Crystal; Case; Functional; Remark; Electron–phonon coupling strength (Huang–Rhys factor) in charge state 0, from the geometry of charge state -1; Effective phonon energy ħΩ in charge state 0, along the 0/-1 configuration coordinate [meV]; Electron–phonon coupling strength (Huang–Rhys factor) in charge state -1, from the geometry of charge state 0; Effective phonon energy ħΩ in charge state -1, along the 0/-1 configuration coordinate [meV]; PL FWHM (0 K, hole capture, initial charge -1) [eV]
low quartz (SiO2); V_Si, overall spin moment 0 μB when the defect charge is 0, 1 μB when it is -1, metastable arrangement when it is 0; HISS; "may be a broken-symmetry spin state; one charge is never the lowest (negative U); one vibration describes it poorly; such values missed their lab check"; 110; 17; 47; 31; 0.61